Simulation summary

Crystal, Space group, Functional, Result
Na2InGaSe4, I-42m, HSE06, lowest Γ-point phonon frequency excluding acoustic modes (imaginary reported as negative) 55.77 cm-1
Ta2PdSb3, P-4m2, r²SCAN, lattice parameter along the a axis 3.825 Å; c lattice constant 8.340 Å; D_calc 11.34 g/cm^3; avg. NN distance rNN 2.826 Å; mean separation ⟨d⟩ between tantalum and its 9 closest neighbors 2.903 Å